Calculated properties

Ga3AlP4 in P-43m, Pt on Al's site, an ordered alloy; r2SCAN; Pt–P nearest-neighbour bond length for charge +2 2.32 angstrom; Pt off-site displacement, q = +2 0.06 angstrom; Pt–P nearest-neighbour bond length for charge -2 2.32 angstrom; Pt off-site displacement, q = -2 0.02 angstrom; Pt–P nearest-neighbour bond length for charge -3 2.31 angstrom; Pt off-site displacement, q = -3 0.02 angstrom